With PBEsol, we obtain for CuYC in P4<sub>2</sub>/mmc, #131 a lowest ω<sub>opt</sub>(Γ) (< 0 if imaginary) of 73.30 cm^-1.
Calculations on NiRh<sub>2</sub>Lu in P4/mmm, #123 (on the lattice of LuPt2Ni) with WC yield a DOS within ~0.2 eV of E<sub>F</sub> of 1.306 states/eV per atom, a mean magnitude of the group velocity on the Fermi surface of 2.938 10⁵ m/s and a maximum site-projected spin moment of 0.000 Bohr magnetons.
With HSEsol, we obtain for cubic indium(III) nitride (+2.25% shear strain between [110] and [001]) a computed minimum direct band gap of 0.503 eV, a ΔE vs. the undeformed cell of 2.540 meV/atom and a shear stress σ<sub>s</sub> of 2.277 GPa. When unstrained InN (zincblende, F-43m) is measured, the band gap is 0.61 eV (direct).
With ADP (force field), we obtain for bcc chromium metal (+4.5% shear strain between [001] and [110]) a ΔE vs. the undeformed cell of 8.767 meV/atom and a shear stress σ<sub>s</sub> of 5.734 GPa.